Ta [Im-3m], free-standing 1.17 nm thick (110) film, 5 atomic layers, with 6.5 N atoms/nm² adsorbed in an ordered layer on the top face, 300 K, current along [1-1-1] / r²SCAN (remark: not checked against measurements) / ballistic electrical conductance per unit width with a rigid -0.2 eV shift of the Fermi level: 16.0 G₀/nm / ballistic electrical conductance per unit width with a rigid -0.1 eV shift of the Fermi level: 15.3 G₀/nm / ballistic electrical conductance per unit width with a rigid +0.1 eV shift of the Fermi level: 14.6 G₀/nm / ballistic electrical conductance per unit width with a rigid +0.2 eV shift of the Fermi level: 14.7 G₀/nm
Si2Ti [Fddd], isolated 0.21 nm thick (001) slab, thickness of 1 atomic layer, 300 K, I ∥ [100], lattice parameters ordered a ≤ b ≤ c / r²SCAN (remark: not checked against measurements; magnetic here, unlike the bulk, perhaps spuriously) / ballistic electrical conductance per unit width with a rigid -0.2 eV shift of the Fermi level: 2.87 G₀/nm / ballistic electrical conductance per unit width with a rigid -0.1 eV shift of the Fermi level: 2.96 G₀/nm / ballistic electrical conductance per unit width with a rigid +0.1 eV shift of the Fermi level: 3.13 G₀/nm / ballistic electrical conductance per unit width with a rigid +0.2 eV shift of the Fermi level: 3.55 G₀/nm
AlRu [Pm-3m], isolated 3.01 nm thick (111) slab, 35-atomic-layer slab, Al termination on both surfaces, 300 K, current ∥ [1-21] / RPBE on rescaled r2SCAN geometries (remark: not checked against measurements) / ballistic electrical conductance per unit width with a rigid -0.2 eV shift of the Fermi level: 39.0 G₀/nm / ballistic electrical conductance per unit width with a rigid -0.1 eV shift of the Fermi level: 35.3 G₀/nm / ballistic electrical conductance per unit width with a rigid +0.1 eV shift of the Fermi level: 31.6 G₀/nm / ballistic electrical conductance per unit width with a rigid +0.2 eV shift of the Fermi level: 27.2 G₀/nm
NiSi [Pnma], isolated 1.84 nm thick (010) slab, 11 layers of atoms, upper face decorated with ordered oxygen adatoms (3.5 nm⁻²), J ∥ [001], T = 300 K / RPBE on rescaled r2SCAN geometries (remark: not checked against measurements) / ballistic-limit G/W: 8.28 G₀/nm / ballistic conductance per unit area: 0.344 ×10¹⁵ S/m² / ballistic conductance per unit area relative to bulk: 0.702 / fraction of bulk conductivity at the same constant scattering time: 0.410 / ballistic conductance ratio G/G_clean (same crystallographic direction): 0.817
Co [P63/mmc], isolated 1.06 nm thick (10-10) slab, 10 atomic layers thick, both Co surface layers 0.71 Å above the subsurface layer as cut, current in the [1-210] direction at 300 K / GGA-PBEsol (remark: not checked against measurements) / ballistic-limit G/W: 16.5 G₀/nm / ballistic conductance per unit area: 1.20 ×10¹⁵ S/m² / ballistic conductance per unit area relative to bulk: 1.08 / fraction of bulk conductivity at the same constant scattering time: 1.12 / G↑/(G↑ + G↓) in the ballistic limit (↑ = majority spin): 45 %
Al3Sc [Pm-3m], isolated 3.06 nm thick (100) slab, 15-atomic-layer slab, Al termination on both surfaces, 300 K, current ∥ [010] / RPBE on rescaled r2SCAN geometries (remark: not checked against measurements) / ballistic-limit G/W: 20.7 G₀/nm / ballistic conductance per unit area: 0.518 ×10¹⁵ S/m² / ballistic conductance per unit area relative to bulk: 0.902 / fraction of bulk conductivity at the same constant scattering time: 0.877
Ir [Fm-3m], isolated 0.77 nm thick (100) slab, 4 layers of atoms, upper face decorated with ordered hydrogen adatoms (6.7 nm⁻²), J ∥ [011], T = 300 K / RPBE on rescaled r2SCAN geometries (remark: not checked against measurements) / ballistic-limit G/W: 16.8 G₀/nm / ballistic conductance per unit area: 1.67 ×10¹⁵ S/m² / ballistic conductance per unit area relative to bulk: 0.837 / fraction of bulk conductivity at the same constant scattering time: 0.522 / ballistic conductance ratio G/G_clean (same crystallographic direction): 0.763
Ru [P63/mmc], isolated 0.7 nm thick (10-10) slab, [1-210] transport at 300 K, ordered hydrogen adlayer of 8.7 atoms per nm² on top of a slab of 6 atomic layers, each face cut at a plane of ruthenium 0.78 Å above the next plane / r²SCAN (remark: not checked against measurements; magnetic here, unlike the bulk, perhaps spuriously; functionals differ widely on its moments) / ballistic electrical conductance per unit width with a rigid -0.2 eV shift of the Fermi level: 13.8 G₀/nm / ballistic electrical conductance per unit width with a rigid -0.1 eV shift of the Fermi level: 13.7 G₀/nm / ballistic electrical conductance per unit width with a rigid +0.1 eV shift of the Fermi level: 13.9 G₀/nm / ballistic electrical conductance per unit width with a rigid +0.2 eV shift of the Fermi level: 14.4 G₀/nm
W [Im-3m], isolated 0.67 nm thick (110) slab, 3 layers of atoms, upper face decorated with ordered fluorine adatoms (7 nm⁻²), J ∥ [001], T = 300 K / PBEsol on rescaled r2SCAN geometries (remark: not checked against measurements) / ballistic-limit G/W: 8.88 G₀/nm / ballistic conductance per unit area: 1.03 ×10¹⁵ S/m² / ballistic conductance per unit area relative to bulk: 1.04 / fraction of bulk conductivity at the same constant scattering time: 0.770 / ballistic conductance ratio G/G_clean (same crystallographic direction): 0.715
AsNb [I41md], isolated 0.59 nm thick (001) slab, asymmetric slab of 4 atomic layers, ordered H adlayer (8.3 atoms/nm²) on the Nb-terminated top surface, 300 K, transport along the higher-conductivity in-plane <100> direction / RPBE on rescaled r2SCAN geometries (remark: not checked against measurements; functionals differ widely on its moments) / ballistic electrical conductance per unit width with a rigid -0.2 eV shift of the Fermi level: 4.17 G₀/nm / ballistic electrical conductance per unit width with a rigid -0.1 eV shift of the Fermi level: 3.75 G₀/nm / ballistic electrical conductance per unit width with a rigid +0.1 eV shift of the Fermi level: 3.25 G₀/nm / ballistic electrical conductance per unit width with a rigid +0.2 eV shift of the Fermi level: 3.16 G₀/nm
AlNi [Pm-3m], isolated 0.74 nm thick (111) slab, 9 atomic layers thick, Al-terminated top and bottom, top side covered with 7.1 ordered N adatoms per nm², current in the [1-21] direction at 300 K / PBEsol on rescaled r2SCAN geometries (remark: not checked against measurements) / ballistic-limit G/W: 6.73 G₀/nm / ballistic conductance per unit area: 0.701 ×10¹⁵ S/m² / ballistic conductance per unit area relative to bulk: 0.668 / fraction of bulk conductivity at the same constant scattering time: 0.398 / ballistic conductance ratio G/G_clean (same crystallographic direction): 0.707
Rh [Fm-3m], isolated 0.76 nm thick (100) slab, thickness 4 ML, temperature 300 K, current direction [011] / PBEsol + non-self-consistent spin-orbit coupling on rescaled r2SCAN geometries (remark: not checked against measurements; functionals differ widely on its moments) / ballistic-limit G/W: 22.0 G₀/nm / ballistic conductance per unit area: 2.26 ×10¹⁵ S/m² / ballistic conductance per unit area relative to bulk: 0.988 / fraction of bulk conductivity at the same constant scattering time: 0.611
Al [Fm-3m], isolated 0.69 nm thick (111) slab, 3 layers of atoms, upper face decorated with ordered oxygen adatoms (7.3 nm⁻²), J ∥ [1-21], T = 300 K / PBEsol on rescaled r2SCAN geometries (remark: not checked against measurements) / ballistic-limit G/W: 6.49 G₀/nm / ballistic conductance per unit area: 0.722 ×10¹⁵ S/m² / ballistic conductance per unit area relative to bulk: 0.482 / fraction of bulk conductivity at the same constant scattering time: 0.276 / ballistic conductance ratio G/G_clean (same crystallographic direction): 0.571
Al2Cu [I4/mcm], isolated 0.57 nm thick (110) slab, 5 atomic layers, Al termination on both faces, as-cut d12 = 1.35 Å to the subsurface Al layer, ordered F overlayer on the top face, coverage 4.9 atoms nm⁻², T = 300 K, I ∥ [001] / RPBE on rescaled r2SCAN geometries (remark: not checked against measurements) / ballistic-limit G/W: 4.55 G₀/nm / ballistic conductance per unit area: 0.611 ×10¹⁵ S/m² / ballistic conductance per unit area relative to bulk: 0.541 / fraction of bulk conductivity at the same constant scattering time: 0.276 / ballistic conductance ratio G/G_clean (same crystallographic direction): 0.685
CoSi2 [Fm-3m], isolated 1.74 nm thick (111) slab, 17 atomic layers, symmetric Si termination, as-cut d12 = 1.53 Å to the subsurface Si layer, T = 300 K, I ∥ [10-1] / r²SCAN (remark: not checked against measurements) / ballistic electrical conductance per unit width with a rigid -0.2 eV shift of the Fermi level: 17.8 G₀/nm / ballistic electrical conductance per unit width with a rigid -0.1 eV shift of the Fermi level: 16.2 G₀/nm / ballistic electrical conductance per unit width with a rigid +0.1 eV shift of the Fermi level: 15.5 G₀/nm / ballistic electrical conductance per unit width with a rigid +0.2 eV shift of the Fermi level: 14.9 G₀/nm
SiTi [Pnma], isolated 0.73 nm thick (010) slab, thickness 4 ML, temperature 300 K, current direction [100] / r²SCAN (remark: not checked against measurements) / ballistic electrical conductance per unit width with a rigid -0.2 eV shift of the Fermi level: 3.80 G₀/nm / ballistic electrical conductance per unit width with a rigid -0.1 eV shift of the Fermi level: 3.07 G₀/nm / ballistic electrical conductance per unit width with a rigid +0.1 eV shift of the Fermi level: 2.79 G₀/nm / ballistic electrical conductance per unit width with a rigid +0.2 eV shift of the Fermi level: 3.27 G₀/nm
AlIr [Pm-3m], isolated 1.05 nm thick (100) slab, 7-atomic-layer slab, Al termination on both surfaces, 300 K, current ∥ [011] / r²SCAN (remark: not checked against measurements; magnetic here, unlike the bulk, perhaps spuriously) / ballistic electrical conductance per unit width with a rigid -0.2 eV shift of the Fermi level: 5.36 G₀/nm / ballistic electrical conductance per unit width with a rigid -0.1 eV shift of the Fermi level: 5.26 G₀/nm / ballistic electrical conductance per unit width with a rigid +0.1 eV shift of the Fermi level: 6.11 G₀/nm / ballistic electrical conductance per unit width with a rigid +0.2 eV shift of the Fermi level: 6.95 G₀/nm
Ag [Fm-3m], isolated 0.95 nm thick (111) slab, thickness 4 ML, temperature 300 K, current direction [10-1] / PBEsol on rescaled r2SCAN geometries (remark: not checked against measurements) / ballistic-limit G/W: 11.6 G₀/nm / ballistic conductance per unit area: 0.959 ×10¹⁵ S/m² / ballistic conductance per unit area relative to bulk: 1.04 / fraction of bulk conductivity at the same constant scattering time: 0.984
Os [P63/mmc], isolated 3.02 nm thick (0001) slab, thickness 14 ML, temperature 300 K, current direction [1-100] / PBEsol on rescaled r2SCAN geometries (remark: not checked against measurements) / ballistic-limit G/W: 47.6 G₀/nm / ballistic conductance per unit area: 1.22 ×10¹⁵ S/m² / ballistic conductance per unit area relative to bulk: 1.08 / fraction of bulk conductivity at the same constant scattering time: 0.986
Mo [Im-3m], free-standing 4.01 nm thick (110) film, 18 atomic layers, 300 K, current along [1-1-1] / PBEsol on rescaled r2SCAN geometries (remark: not checked against measurements) / ballistic-limit G/W: 66.5 G₀/nm / ballistic conductance per unit area: 1.29 ×10¹⁵ S/m² / ballistic conductance per unit area relative to bulk: 1.00 / fraction of bulk conductivity at the same constant scattering time: 0.896
Cu [Fm-3m], isolated 1.79 nm thick (100) slab, thickness 10 ML, temperature 300 K, current direction [011] / RPBE on rescaled r2SCAN geometries (remark: not checked against measurements) / ballistic-limit G/W: 26.1 G₀/nm / ballistic conductance per unit area: 1.10 ×10¹⁵ S/m² / ballistic conductance per unit area relative to bulk: 0.984 / fraction of bulk conductivity at the same constant scattering time: 0.929
Nb [Im-3m], isolated 1.17 nm thick (110) slab, thickness 5 ML, temperature 300 K, current direction [1-1-1] / PBEsol + non-self-consistent spin-orbit coupling on rescaled r2SCAN geometries (remark: not checked against measurements) / ballistic electrical conductance per unit width with a rigid -0.2 eV shift of the Fermi level: 23.4 G₀/nm / ballistic electrical conductance per unit width with a rigid -0.1 eV shift of the Fermi level: 22.6 G₀/nm / ballistic electrical conductance per unit width with a rigid +0.1 eV shift of the Fermi level: 19.3 G₀/nm / ballistic electrical conductance per unit width with a rigid +0.2 eV shift of the Fermi level: 18.7 G₀/nm
Pt [Fm-3m], free-standing 1.13 nm thick (111) film, 5 atomic layers, 300 K, current along [10-1] / r2SCAN on rescaled PBEsol geometries (remark: not checked against measurements) / ballistic electrical conductance per unit width with a rigid -0.2 eV shift of the Fermi level: 26.4 G₀/nm / ballistic electrical conductance per unit width with a rigid -0.1 eV shift of the Fermi level: 28.2 G₀/nm / ballistic electrical conductance per unit width with a rigid +0.1 eV shift of the Fermi level: 22.9 G₀/nm / ballistic electrical conductance per unit width with a rigid +0.2 eV shift of the Fermi level: 19.7 G₀/nm
PtSi [Pnma], isolated 0.9 nm thick (010) slab, thickness 5 ML, temperature 300 K, current direction [001] / r²SCAN (remark: not checked against measurements) / ballistic electrical conductance per unit width with a rigid -0.2 eV shift of the Fermi level: 3.29 G₀/nm / ballistic electrical conductance per unit width with a rigid -0.1 eV shift of the Fermi level: 3.19 G₀/nm / ballistic electrical conductance per unit width with a rigid +0.1 eV shift of the Fermi level: 3.01 G₀/nm / ballistic electrical conductance per unit width with a rigid +0.2 eV shift of the Fermi level: 3.82 G₀/nm